According to HSE06, interstitial F in a stack of monoclinic HfO2(010) sandwiched between TiN(001) electrodes (interface 1, 2.0 Å from the electrode's surface plane, 9.4×10¹³ /cm²) (remark: one site in one model; the defect moves or rebonds away from this site; includes another atom's leaving its site) has an electrons donated by the defect to the electrode (Bader) of -0.46 and a fluorine Bader charge of -0.82 e. At the HSE06 level, a V_O in an a-Al2O3 stack with Mo(110) electrodes on both sides and 6.2 excess O/nm² (in amorphous Al2O3, 6.0 Å from the outermost electrode layer at interface 1, site with 3 Al nearest neighbours, areal density 8.9×10¹³ cm⁻²) (remark: one site in one model; unstable Bader basins) shows an electrons donated by the defect to the electrode (Bader) of 0.95. At the r2SCAN level, Al_Zr in the TiN(001)/m-ZrO2(010)/TiN(001) stack (2.4 Å from the outermost electrode layer at interface 1, site with 1 N + 6 O nearest neighbours, areal density 9.2×10¹³ cm⁻²) (remark: one site in one model) shows an electrons donated by the defect to the electrode (Bader) of -0.31, a distance from the Al atom to its nearest bonded neighbour, O of 1.82 Å and an aluminum Bader charge of 2.60 e. According to HSE06, interstitial O in a stack of amorphous HfO2 between TaN(001) electrodes (6.6 Å from the electrode's outer plane at interface 1, in the amorphous HfO2, 8.0×10¹³ per cm²) (remark: one site in one model; the defect moves or rebonds away from this site) has an electrons donated by the defect to the electrode (Bader) of -0.44, a distance from the O atom to its nearest bonded neighbour, Hf of 2.03 Å and an oxygen Bader charge of -1.38 e. At the LAK level, H on O's site in a stack of monoclinic HfO2(010) between Pt(111) electrodes (1.7 Å from the outermost electrode layer at interface 1, site with 2 Hf + 1 Pt nearest neighbours, areal density 9.4×10¹³ cm⁻²) (remark: one site in one model; run without spin) shows an electrons donated by the defect to the electrode (Bader) of 0.72 and a hydrogen Bader charge of -0.21 e. According to r2SCAN, N_O in an amorphous-HfO2 stack between W(110) electrodes carrying 6.2×10¹⁴ additional O per cm² (1.3 Å from the outermost electrode layer at interface 1, site with 1 Hf + 2 W nearest neighbours, areal density 8.8×10¹³ cm⁻²) (remark: one site in one model) has an electrons donated by the defect to the electrode (Bader) of -0.35, a distance from the N atom to its nearest bonded neighbour, W of 2 Å and a nitrogen Bader charge of -1.55 e. According to LAK, F_O in an amorphous-Al2O3 stack between W(110) electrodes carrying 6.2×10¹⁴ additional O per cm² (1.8 Å from the outermost electrode layer at interface 1, site with 1 Al + 3 W nearest neighbours, areal density 8.8×10¹³ cm⁻²) (remark: one site in one model; the defect moves or rebonds away from this site; unstable Bader basins) has an electrons donated by the defect to the electrode (Bader) of 0.51 and a fluorine Bader charge of -0.87 e. At the r2SCAN level, an O vacancy in a stack of orthorhombic Hf0.5Zr0.5O2 between TiN(111) electrodes (site bound to 2 Hf and 1 Zr in the o-Hf0.5Zr0.5O2 layer, 3.6 Å away from the electrode's terminating plane at interface 2, defect density 6.3 × 10¹³ cm⁻²) (remark: one site in one model) shows an electrons donated by the defect to the electrode (Bader) of 0.03 and a smallest hafnium–zirconium distance spanning the vacancy of 3.43 Å.